Simulation summary

When Sn replacing C in 3C-carborundum (charge-neutral) is calculated with HSE06 (partly with r2SCAN force constants) + T-matrix and Boltzmann transport (remark: the same calculation in r2SCAN missed its lab check; may not be converged in the phonon mesh), the concentration of defects at which the phonon thermal conductivity at 300 K falls by 10% is 1.5e+18 cm^-3 and the concentration of defects at which the phonon thermal conductivity at 300 K falls by 50% is 3.7e+19 cm^-3.